Calculated properties

Within r2SCAN+rVV10, Cd substituting for In in In2MnTeO8 [Cmmm] (1 in 4) is found to have a substitutional energy of 3.1 eV. A substitutional vanadium impurity at the zirconium site in cubic MgZrF6 (1 out of 4) was studied in r2SCAN, where its substitutional energy equals 5.1 eV. Hg_Ga in orthorhombic GaAl3PAs3 [Pmm2, No. 25] (1 out of 4) was studied in PBEsol (remark: doubtful), where its substitutional energy equals 1.6 eV. Within r2SCAN, Si substituting for P in BeGePAs [I212121] (1 in 16) (remark: doubtful) is found to have a substitutional energy of 1.8 eV.